DFT results

amorphous P2Zr2O9 on 4H-SiC; r2SCAN with hybrid band edges (remark: a learned potential made the glass; this method failed a lab check: barrier for electrons); conduction-edge offset (P2Zr2O9 relative to 4H-SiC): 1.89 eV
film of tetragonal TaO2(110) on tetragonal AgLaOS(001); r2SCAN+rVV10 with HSE06 band edges (remark: this method failed a lab check: a barrier's change between two metals on one substrate); Schottky barrier height for electrons: 1.24 eV; Schottky barrier height for holes: 1.16 eV
PtAl2/AlGaN2(0001) stack; r2SCAN with HSE06 band edges (remark: this method failed its lab check); Schottky barrier height for electrons: 1.55 eV; Schottky barrier height for holes: 2.64 eV
Lu3Si5/InGaP2(001) stack; r2SCAN with HSE06 band edges (remark: this method failed a lab check: a barrier's change between two contacts on one III–V crystal; this method failed a lab check: a barrier's change between two nitrides or other such compounds on Si or Ge); Schottky barrier height for electrons: 0.55 eV; Schottky barrier height for holes: 1.18 eV
Pnnm NiSb2(010) on P-3m1 Mg3Nb6O11(11-20); r2SCAN+rVV10 with HSE06 band edges (remark: this method failed a lab check: a barrier's change between two metals on one substrate); Schottky barrier height for electrons: 0.51 eV; Schottky barrier height for holes: 0.67 eV
amorphous Be0.7Sr0.3O deposited on GaN; r2SCAN with hybrid band edges (remark: a learned potential made the glass; this method failed a lab check: barrier for electrons); conduction-edge offset (Be0.7Sr0.3O relative to GaN): 1.837 eV
LaGa2/α-Ga2O3(0001) stack; r2SCAN with HSE06 band edges (remark: this method failed its lab check); Schottky barrier height for electrons: 0.59 eV; Schottky barrier height for holes: 4.03 eV
Cu(111) on top of CaTiO3(001); r2SCAN+rVV10 with HSE06 band edges; Schottky barrier height for electrons: 0.29 eV
TiGa3/GaN(10-10) stack; r2SCAN with HSE06 band edges (remark: this method failed its lab check); Schottky barrier height for electrons: 0.62 eV; Schottky barrier height for holes: 2.53 eV
film of TaN(10-10) (P-6m2) on monoclinic Ag2ZnSiO4(010); r2SCAN+rVV10 with HSE06 band edges (remark: this method failed a lab check: a barrier's change between two metals on one substrate); Schottky barrier height for electrons: 0.05 eV; Schottky barrier height for holes: 2.13 eV
ZrNi2Si2/AlN(10-10) stack; r2SCAN with HSE06 band edges (remark: this method failed its lab check); Schottky barrier height for electrons: 2.46 eV; Schottky barrier height for holes: 3.15 eV
ErSi/Si(001) stack, with Ga segregated at the interface; r2SCAN with HSE06 band edges (remark: this method failed its lab check; 4f levels left out); Schottky barrier height for electrons: 0.52 eV; Schottky barrier height for holes: 0.60 eV
film of tetragonal Ti5Si4(100) on hexagonal InGaO3(10-10); r2SCAN+rVV10 with HSE06 band edges (remark: this method failed a lab check: a barrier's change between two metals on one substrate); Schottky barrier height for electrons: 0.17 eV; Schottky barrier height for holes: 3.13 eV
Pt3In/O-terminated diamond(001) stack; r2SCAN with HSE06 band edges (remark: this method failed its lab check); Schottky barrier height for electrons: 1.59 eV; Schottky barrier height for holes: 3.71 eV
V(110) on top of CaTiO3(001); r2SCAN+rVV10 with HSE06 band edges (remark: the interface didn't stay intact); Schottky barrier height for electrons: -0.03 eV
substitutional S on the Si site at the WSi2(110)/Si(001) interface, at a coverage of 1.12 × 10¹⁴ atoms cm⁻²; HSE (remark: an idealized interface; the same calculation in r2SCAN failed its lab check); Schottky barrier height for electrons: 1.01 eV; hole barrier height: 0.14 eV
film of rhombohedral Ni3S2(10-11) on cubic Si(110); r2SCAN+rVV10 with HSE06 band edges (remark: this method failed a lab check: a barrier's change between two metals on one substrate); Schottky barrier height for electrons: 0.51 eV; Schottky barrier height for holes: 0.60 eV
film of cubic Ti2C(111) on trigonal HfS2(0001); r2SCAN+rVV10 with HSE06 band edges (remark: this method failed a lab check: a barrier's change between two metals on one substrate); Schottky barrier height for electrons: 0.27 eV; Schottky barrier height for holes: 1.58 eV
Os/Ga2AsP(001) stack; r2SCAN with HSE06 band edges (remark: this method failed a lab check: a barrier's change between two contacts on one III–V crystal; this method failed a lab check: a barrier's change between two nitrides or other such compounds on Si or Ge); Schottky barrier height for electrons: 0.93 eV; Schottky barrier height for holes: 0.88 eV
Sb(0001) on top of corundum-type In2O3(11−20); r2SCAN+rVV10 with HSE06 band edges; Schottky barrier height for electrons: -0.38 eV
Ni2Si on Si(001), with segregated W; r2SCAN with HSE06 band edges (remark: this method failed its lab check); Schottky barrier height for electrons: 0.55 eV; Schottky barrier height for holes: 0.56 eV
TiSi/Si(111) stack, with O segregated at the interface; r2SCAN with HSE06 band edges (remark: this method failed its lab check); Schottky barrier height for electrons: 0.39 eV; Schottky barrier height for holes: 0.73 eV
P4/mmm FePd(100) on P-4m2 InGaSb2(100) [zincblende (110)]; r2SCAN+rVV10 with HSE06 band edges (remark: this method failed a lab check: a barrier's change between two metals on one substrate); Schottky barrier height for electrons: 0.03 eV; Schottky barrier height for holes: 0.09 eV
film of cubic Au(100) on monoclinic HfO2(11-1); r2SCAN+rVV10 with HSE06 band edges (remark: this method failed a lab check: a barrier's change between two metals on one substrate); Schottky barrier height for electrons: 2.45 eV; Schottky barrier height for holes: 3.22 eV; vs expt.: Au on HfO2: Schottky barrier for electrons 3.7 eV (film, internal photoemission)